First-principles data

| Formula | Space group | System | Functional | Remark | Result |
|---|---|---|---|---|---|
| methylated amorphous SiO2 with 2.8 Si-CH3/nm² and 1.4 OH/nm² (model of SiOCH) | - | reaction O-H* + GeH4 → O-GeH3* + H2, 10 Pa gas pressure, 1.45 nm² cell | transition-state theory on rev-vdW-DF2//r²SCAN+rVV10 | this method missed its lab check on sticking probabilities; one patch of a glass that a learned potential made; the slab may have a lower form | lg(r_net / s⁻¹) per site, competing pathways excluded, T = 150 °C -17.7; lg(r_net / s⁻¹) per site, competing pathways excluded, T = 250 °C -14.0; lg(r_net / s⁻¹) per site, competing pathways excluded, T = 350 °C -11.5; lg(r_net / s⁻¹) per site, competing pathways excluded, T = 450 °C -9.6 |
| 4H-carborundum | P63mc | tantalum interstitial (Ta_i), 4H polytype, charge +3, atom: Si with 3 C at 1.76 to 1.92 Å, 1 Ta at 2.27 Å and 1 Si at 2.62 Å, 2.3 Å from the defect | r2SCAN meta-GGA | - | QTAIM atomic charge of Si in the ground state 2.34 e; change in Si Bader charge relative to the perfect crystal -0.39 e |
| rutile germanium oxide | - | silicon replacing oxygen (Si_O) | HSE06 hybrid DFT | a further charge may be stable | most positive stable charge 4 e; lowest stable charge state 0.00 e |
| the reaction SiH2F2* → SiHF2* + H* on Si-terminated PtSi(011) (axes b < a < c) | - | - | RPBE//rev-vdW-DF2 | the reactant is unbound in this method, so this means little | activation barrier relative to the adsorbed reactant 0.34 eV |
| Al | Fm-3m | free-standing 2.99 nm thick (100) film, 15 atomic layers | PBEsol on rescaled r²SCAN geometries | this method missed its lab check on elements' work functions | work function Φ 4.31 eV |
| aqueous-phase scission of the boron–oxygen bond in B(OH)2-OB(OH)2 (a molecular model for B2O3) by the OH⁻ ion | - | associative attack at 1 molar etchant, with 3 more water molecules included explicitly | B3LYP-D4/C-PCM | this method missed its lab check | rise in G at 25 °C evaluated between the same two points as the ωB97M-V barrier 39.5 kJ mol⁻¹ |
| threefold-coordinated Si defect (bonded to three Si) to which F is added, near the interface of HfO2 on (001)-oriented Si | - | 0.6 Å beneath the top (001) surface of Si in contact with HfO2, interface 1 | r2SCAN meta-GGA | one site in one model; the site was built around H, so may be tight; a lower structure may be missing; not checked against measurements | E_bind (EF at Si VBM, relative to interstitial F at 7.9 Å depth in Si, positive = bound) 2.27 eV; energy gained on trapping F from an interstitial site 7.9 Å deep in the Si with EF at Si midgap 2.65 eV; binding energy with respect to the fluorine interstitial 7.9 Å deep in the silicon (positive when bound) for a Fermi level at the silicon conduction band edge 2.62 eV |
| gas-phase dipolar dissociation e⁻ + Co(O2CH) → Co⁺ + O2CH⁻ + e⁻ | - | - | PBE0-D3(BJ)//ωB97X-D3(BJ) | not checked against measurements; the double hybrid and the other functionals disagree | thermochemical threshold Eth(0 K) 8.03 eV |
| titanium monoaluminide | P4/mmm | freestanding [001]-oriented nanowire, 0.78 nm in diameter,, indices of the four-atom cell, 12 atoms per repeat, as Al6Ti6, 300 K, current along the wire | r2SCAN meta-GGA | not checked against measurements; magnetic here, unlike the bulk, perhaps spuriously; gapped, so only thermal carriers conduct and the value is very unsure | ballistic Landauer conductance 0.498 G₀; ballistic conductance normalised to cross-sectional area 0.0813 ×10¹⁵ S/m²; per-area ballistic conductance ratio (G/A)/(G/A)_bulk 0.114; σ/σ_bulk in the constant relaxation time approximation with τ = τ_bulk 0.0539 |
| pristine Ru(0001) | - | reaction [C11H19O2]* + Ru(EtCp)2 → EtCp* + [C11H19O2]Ru(EtCp)* (Ru(EtCp)2 = bis(ethylcyclopentadienyl)ruthenium) at a full inhibitor layer of 2,2,6,6-tetramethyl-3,5-heptanedione (enol) (bound by Hthd → C11H19O2* + ½ H2; 1.9 per nm²), 10 Pa gas pressure, 1.57 nm² cell | transition-state theory on optB88-vdW//r²SCAN+rVV10 | not checked against measurements; from a constrained structure, not a true saddle; with estimated vibrations | base-10 logarithm of the unimolecular rate constant from the adsorbed state in s⁻¹ at 250 °C -47.3 |
| the reaction Co(CO)4(g) + 2/3 Si3H8(g) → CoSi2(s) + 4 CO(g) + 8/3 H2(g) | - | - | optB88-vdW//rev-vdW-DF2 | this method missed its lab check, putting depositions too far uphill | electronic reaction energy ΔEr 0.71 eV; free energy change of the reaction at 200 °C, 1 bar of each gas -2.32 eV; free energy change of the reaction at 300 °C, 1 bar of each gas -2.88 eV; free energy change of the reaction at 400 °C, 1 bar of each gas -3.45 eV |
| non-crystalline InGaZnO4 formed by cooling at 270 kelvin per picosecond | - | Zn atom (bonded to 4 O; to 5 O without the defect; 3.82 Å from the defect) at an O vacancy (charge +2; the missing O was bonded to 1 In, 1 Ga and 1 Zn; nearest metals Zn at 2.1 Å, In at 2.5 Å, Ga at 3.0 Å, Ga at 3.1 Å and Ga at 3.5 Å) | r2SCAN meta-GGA | not checked against measurements; a learned potential made the glass; without the cell's charged background, about 0.2 eV higher per unit of positive charge; with the core hole its sign may differ | Zn 1s BE shift (initial state only) vs. mean Zn BE of the defect-free film 0.15 eV; initial-state Zn 1s core-level binding energy shift relative to the same atom in the defect-free structure 0.39 eV |
| the gas-phase reaction Re(CF3)(CO)5 → Re(CF3)(CO)4 + CO | - | - | a collision-limit estimate on ωB97M-V//PBE0-D3(BJ) | not checked against measurements | log10 of an upper bound on the high-pressure rate constant in s⁻¹ at 200 °C -0.7; log10 of an upper bound on the high-pressure rate constant in s⁻¹ at 300 °C 2.5; log10 of an upper bound on the high-pressure rate constant in s⁻¹ at 400 °C 4.7 |
| YZnAl | P63/mmc | r2SCAN structure | HSE06 + Boltzmann transport with a constant relaxation time | the same calculation in r2SCAN missed its lab check on Hall coefficients for a constant mean free path | weak-field ordinary Hall coefficient at 295 K with the magnetic field along the a axis 0.730 ×10⁻¹⁰ m³/C; normal Hall coefficient at 295 K in a weak magnetic field parallel to c (negative for n-type conduction) 2.85 ×10⁻¹⁰ m³/C; 295 K ordinary Hall coeff. (low field, avg. over directions, − for electrons, + for holes) 1.44 ×10⁻¹⁰ m³/C |
| amorphous SiBCN with 8% H (modelled as Si28B24N54C8H10) | - | one He atom, at one cell's lowest site, centred 3 Å from the nearest atom of the undisturbed glass, closest contact He to H 3.01 Å | rev-vdW-DF2 on r²SCAN+rVV10 geometries | not checked against measurements; the glass is a bond-switching model | incorporation energy E_inc (free-gas reference, negative means bound) -0.06 eV |
| Al-substituted polar orthorhombic HfO2 with Al on 6.25% of cation sites and 1.56% of the O sites vacant to compensate it | - | (111) film, -1% biaxial strain, Hf30Al2O63 SQS cell, homogeneous polarization switching via the tetragonal phase | r²SCAN+rVV10 | not checked against measurements; the tetragonal structure is distorted | barrier height for polarization switching 48.3 meV per formula unit; energy of the switched state referenced to the as-built state, dopants staying on the same sites 35.3 meV per formula unit; spontaneous polarization Ps (half the switched charge along c) 45.1 μC cm⁻²; out-of-plane spontaneous polarisation 26.7 μC cm⁻² |